First-principles data

the rhombohedral SrCuBi(11-20) surface (space group R3m, no. 160) (thickness t = 6.9 Å) was studied in GGA-PBEsol, where its density of states within about 0.2 eV of the Fermi level equals 0.293 states/eV per atom. Within GGA-PBEsol, a film with its surfaces parallel to the (10-10) planes of Hf2Ni4ZnGa (thickness ≈ 10 Å, Co substituted for the outermost Ni) (remark: doubtful) is found to have a density of states within about 0.2 eV of the Fermi level of 0.693 states/eV per atom.